Simulation summary

- BaAu2Si (Pmmn, no. 59): PBEsol bulk modulus 51 GPa
- TaCo2P2 (P-3m1, no. 164): PBEsol bulk modulus 231 GPa
- Cu2GaAlTe4 (I-42m, no. 121): PET-OMAD-S+D3(BJ) (machine-learned potential) bulk modulus 60 GPa
- Zn3CdO8 (R-3): PBEsol bulk modulus 147 GPa
- HgCd2S3 (I-4m2, no. 119): PBEsol bulk modulus 61 GPa
- AlBiO4 (Cmmm, no. 65): r²SCAN bulk modulus 195 GPa
- Zn2HfO4 (Cmmm, no. 65): PBEsol bulk modulus 170 GPa
- Bi2PbSnO6 (R-3, no. 148): PET-MAD-S 1.6 (machine-learned potential) bulk modulus 69 GPa
- Lu2Tl2SSe3 (P3m1): PET-OMAD-S (machine-learned potential) bulk modulus 44 GPa
- Rb4Pt2S2TeSe (Cm, no. 8): PET-OMAD-S (machine-learned potential) bulk modulus 30 GPa
- Ba2HgO3 (R-3m, no. 166): PBEsol bulk modulus 62 GPa
- Al4B2N4AsP (Cm): PET-OMat-S (machine-learned potential) bulk modulus 164 GPa
- Ga5Al3N6As2 (P3m1, no. 156): r²SCAN bulk modulus 141 GPa
- Li2Sr2PAs (P-6m2): PET-OMat-S (machine-learned potential) bulk modulus 41 GPa
- Rb2Sc2F4BrCl3 (I4mm): HSE06 bulk modulus 42 GPa
- CuGaSeTe (Cc, no. 9): PET-OMat-S (machine-learned potential) bulk modulus 53 GPa
- Ag2HgSiSeTe3 (Cm, no. 8): PBEsol bulk modulus 42 GPa
- Cd3STeSe (Cm): r²SCAN bulk modulus 49 GPa
- V2Pd (P4/nmm, no. 129): HSE06 bulk modulus 197 GPa
- LiHfRhSn (F-43m): PET-OMAD-S (machine-learned potential) bulk modulus 131 GPa
- SnGeSi6 (P-42m): PBEsol bulk modulus 81 GPa
- ZrRu2TaN4 (P2/m, no. 10): PBEsol bulk modulus 326 GPa
- Lu2Cl3I3 (P-6): PET-MAD-S 1.6 (machine-learned potential) bulk modulus 14 GPa
- La2CuC (Immm, no. 71): MACE-MPA-0 (machine-learned potential) bulk modulus 44 GPa